According to phonons alone in PBEsol, at 300 K, with spin-orbit coupling, Ta2Si (I4/mcm) has an intrinsic (phonon-limited) resistivity ρ_e-ph at room temperature with spin-orbit coupling (SOC) of 39.76 μΩ-cm and an electron MFP at room temperature, SOC included of 6.8 nm.
At the phonons alone in PBEsol, at 300 K, with spin-orbit coupling level, Ta2Ti3B6 (Cmmm, No. 65) shows an intrinsic (phonon-limited) resistivity ρ_e-ph at room temperature with spin-orbit coupling (SOC) of 12.33 μΩ-cm and an electron MFP at room temperature, SOC included of 13.1 nm.
At the phonons alone in PBEsol, at 300 K, with spin-orbit coupling level, Mo3Ta4 (C2/m, No. 12) shows an intrinsic (phonon-limited) resistivity ρ_e-ph at room temperature with spin-orbit coupling (SOC) of 8.58 μΩ-cm and an electron MFP at room temperature, SOC included of 10.6 nm.
According to phonons alone in PBEsol, at 300 K, with spin-orbit coupling, MoTaTe4 (Pmn21, No. 31) has an intrinsic (phonon-limited) resistivity ρ_e-ph at room temperature with spin-orbit coupling (SOC) of 70.70 μΩ-cm and an electron MFP at room temperature, SOC included of 5.6 nm.
According to phonons alone in PBEsol, at 300 K, with spin-orbit coupling, Au2SrSb2 (P21/m, No. 11) has an intrinsic (phonon-limited) resistivity ρ_e-ph at room temperature with spin-orbit coupling (SOC) of 50.70 μΩ-cm and an electron MFP at room temperature, SOC included of 5.8 nm.
At the phonons alone in PBEsol, at 300 K, with spin-orbit coupling level, InCu2Pa (Fm-3m, No. 225) shows an intrinsic (phonon-limited) resistivity ρ_e-ph at room temperature with spin-orbit coupling (SOC) of 19.45 μΩ-cm and an electron MFP at room temperature, SOC included of 7.6 nm.
According to phonons alone in PBEsol, at 300 K, with spin-orbit coupling, Sc2BiO2 (I4/mmm, No. 139) has an intrinsic (phonon-limited) resistivity ρ_e-ph at room temperature with spin-orbit coupling (SOC) of 33.56 μΩ-cm and an electron MFP at room temperature, SOC included of 7.5 nm.